At the r2SCAN+rVV10 level, cubic potassium cesium antimonide (space group Fm-3m) (absolute temperature 300 K) shows a cubic forces at classical thermal displacements percent of harmonic of 23, a four phonon percent of heat carrying phonons scattering of 20 and a tunnelling percent of conductivity of 15. At the r2SCAN+U level, monoclinic MnB₂O₄ (space group C2/c) (absolute temperature 300 K) shows a cubic forces at classical thermal displacements percent of harmonic of 11, a four phonon percent of heat carrying phonons scattering of 8 and a tunnelling percent of conductivity of 4. According to r²SCAN, CaGeSiO5 (space group C2/c) (at 600 K) has a cubic forces at classical thermal displacements percent of harmonic of 19, a four phonon percent of heat carrying phonons scattering of 11 and a tunnelling percent of conductivity of 21. At the r2SCAN+rVV10 level, orthorhombic CsTbZnSe₃ (space group Cmcm) (absolute temperature 600 K) shows a cubic forces at classical thermal displacements percent of harmonic of 29, a four phonon percent of heat carrying phonons scattering of 22 and a tunnelling percent of conductivity of 15. According to r²SCAN, orthorhombic In₂SnO₅ (space group Cmcm) (absolute temperature 600 K) has a cubic forces at classical thermal displacements percent of harmonic of 21, a four phonon percent of heat carrying phonons scattering of 16 and a tunnelling percent of conductivity of 14. At the r²SCAN level, tetragonal LaY(AsO₄)₂ (space group I-4) (absolute temperature 600 K) shows a cubic forces at classical thermal displacements percent of harmonic of 20, a four phonon percent of heat carrying phonons scattering of 7 and a tunnelling percent of conductivity of 14. At the r2SCAN+U level, rhombohedral AlCr₂VO₆ (space group R3) (absolute temperature 300 K) shows a cubic forces at classical thermal displacements percent of harmonic of 13, a four phonon percent of heat carrying phonons scattering of 2 and a tunnelling percent of conductivity of 1. At the r²SCAN level, Ba2As2O5 (space group P21/c) (at 300 K) shows a cubic forces at classical thermal displacements percent of harmonic of 17, a four phonon percent of heat carrying phonons scattering of 17 and a tunnelling percent of conductivity of 23.